DFT results

crystal & symmetry & functional & transverse acoustic velocity v_T in polycrystalline form [km/s] & elastic Debye temperature θ_D [K] \\
\hline
cubic As4 Li4 Mg1 Zn3 & #215 & PET-MAD-S 1.6 (machine-learned potential) & 3.214 & 404.3 \\